Calculated properties

According to PBEsol, Ti2SiMoC4 (P3m1) ((0001) plane strained biaxially by -1%) has a volume of 12.0 Å³/atom.